{"compound": "YbNi4Au", "space_group": "F-43m", "system": "(110) surface, terminated by a half-occupied layer of Ni over YbNi2Au", "method": "DFT-r2SCAN", "moment within spheres of topmost atoms (Ni) [μB]": 0.69, "moment within spheres of topmost atoms (Yb) [μB]": 0.35}
{"compound": "Sc0.75Lu0.25VO4", "space_group": "I4_1/amd", "system": "random alloy", "method": "DFT-HSE06", "calculated band gap with spin-orbit coupling [eV]": 4.23, "calculated gap bowing [eV]": 0.09}
{"compound": "Bi2TeS2", "space_group": "R3m", "system": "Bi-site Sn, lattice site 3a (0 0 0.21), growth environment most favourable for its incorporation", "method": "r2SCAN+rVV10 with HSE06 band edges", "formation energy with Fermi level in mid gap [eV]": 0.20}
{"compound": "Mg3HgS4", "space_group": "P-43m", "system": "N on S's site", "method": "DFT-HSE06", "transition level above valence band (+3/+1) [eV]": 0.69, "transition level below conduction band (+3/+1) [eV]": 2.29, "transition level above valence band (+1/-1) [eV]": 1.13, "transition level below conduction band (+1/-1) [eV]": 1.85}
{"compound": "copper(I) dicyanamide", "space_group": "Cmcm", "system": "(110) surface, terminated by N over 2 C, from the bulk band edges", "method": "r2SCAN+rVV10", "ionization potential [eV]": 5.80}
{"compound": "Ag2CuAsO4", "space_group": "P1", "system": "(112) surface, terminated by a half-occupied layer of O over O, O and O and, on the other side, terminated by a half-occupied layer of O over Ag2As", "method": "DFT-r2SCAN", "mean surface energy [J/m²]": 0.54, "mean tensile surface stress averaged over directions [N/m]": 0.8}
{"compound": "beta-Sr2GeN2", "system": "(010) surface, terminated by Sr over N", "method": "DFT-r2SCAN", "tensile surface stress averaged over directions [N/m]": 1.3}
{"compound": "berlinite (aluminum orthophosphate)", "space_group": "P3_121", "system": "O-site F, 6c position, (x, y, z) = (0.12, 0.71, 0.27), growth chemical potentials minimizing the defect's E_form", "method": "r2SCAN with HSE06 band edges", "formation energy with Fermi level in mid gap [eV]": 1.80}
{"compound": "Ge(SeO3)2", "space_group": "P21/c", "system": "Sb on Ge's site", "method": "DFT-HSE06", "transition level above valence band (+1/-1) [eV]": 3.94, "transition level below conduction band (+1/-1) [eV]": 1.89}
{"compound": "Li16Ta2ON8", "space_group": "R-3", "system": "(10-17) surface, terminated by N (out of LiTaN2) over Li, a half-occupied layer of Li, a half-occupied layer of Li, N, LiTaN (out of LiTaN2) and 2 Li, from the bulk band edges", "method": "DFT-HSE06", "ionization potential [eV]": 4.88}
{"compound": "Nd2Zn6Ge3", "space_group": "P-62m", "system": "(10-10) surface, terminated by Ge over Nd", "method": "DFT-r2SCAN", "work function [eV]": 3.49}
{"compound": "double perovskite Sr2NiTeO6", "space_group": "C2/m", "system": "(20-1) surface, ending in half a plane of Ni over SrO2, from the bulk band edges", "method": "r2SCAN+U", "ionization potential [eV]": 5.32}